DFT results

With r²SCAN, we obtain for Sc₄YN₅ in C2/m, monoclinic a d_min(N–first shell) of 2.202 angstrom and a largest N–ligand distance in the first coordination shell of 2.361 angstrom.
Calculations on Sc₂Bi₂Se₃Te₃ in Cm, monoclinic with PBE+D3(BJ) yield a calculated band gap E_g of 0.39 eV.
Calculations on SnZrS2Se2 in P-3m1 with PBE+D3(BJ) yield a mass density of 5.134 g/cm^3, an average nearest-neighbor distance ⟨d_NN⟩ of 2.636 angstrom, a unit-cell edge length a of 3.704 angstrom, a cell length c of 11.76 angstrom and a mean Sn-site bond distance (CN = 6) of 2.593 angstrom.
With PBEsol+D3(BJ), we obtain for K4SnS4 in P-43m (-0.75% biaxial strain in the (001) plane) an E_strain of 0.654 meV/atom and an average in-plane stress (σ_xx + σ_yy)/2 (tensile > 0) of -0.397 GPa.
With GGA-PBE, we obtain for Ni₅PtFe₂Mn₂ in P4mm, tetragonal an E_form of -0.03 eV per atom.
With GGA-PBE, we obtain for ReMgSr₂O₆ in Fm-3m, cubic a C44 of 78.30 GPa.
With PBE0, we obtain for TiPb2S6 in P-3m1 (+1.5% biaxial strain in the (0001) plane, other dimensions held) (remark: doubtful: the step to a band edge, which was taken from another method's bands, may not hold here) a calculated E_g^dir of 1.770 eV.
With HSE03, we obtain for VAsBr in Cmmm (at 1 GPa) a highest spin moment of any atom of 2.099 μ_B.
With r²SCAN, we obtain for Ti₂SiGe₃ in Cm, monoclinic (same cell size and shape as Sn₂SiGe₃) a calculated band gap E_g of 0.00 eV.
With GGA-PBEsol, we obtain for Pb₂AsTaO₆ in Amm2, orthorhombic (uniaxially strained by +1% along [001]) a volume of 14.7 Å³/atom.
Calculations on ReRu in P3m1 with PET-OMat-S (machine-learned potential) (remark: without LO-TO splitting) yield a top zone-centre optical mode of 213 cm-1.
With PBE+D3(BJ), we obtain for WTaSe₄ in P-6m2, hexagonal (uniaxially strained by -1% along [11-20]) a volume of 20.5 Å³/atom.